Formula  Case  Functional  Remark  Work function (WF) of the surface with the adsorbed species [eV]
bare (111)-oriented copper surface  adsorbed product of the step SiH3* → SiH2* + H* (earlier: SiH4 dissociates at its bond to H), coverage 1.14 per nm²  r2SCAN on r2SCAN+rVV10 geometries  the product may have lower forms  4.70
bare cubic TaN(100), distorted  intact adsorbed Ta(NMe2)5, coverage 0.65 per nm²  r2SCAN on r2SCAN+rVV10 geometries  the thin slab distorts; the surface is metastable, as it has a lower form; partly dissociated, with a bond stretched by over 18%  2.64